DFT results

chalcopyrite CuAlTe₂
functional: HSEsol
calculated direct gap Eg,dir: 2.101 eV
measured: band gap = 2.06 eV (approximate)

half-Heusler TiIrSb (space group F4̄3m, no. 216), at 2 GPa
functional: PBEsol
volume: 18.8 Å³ per atom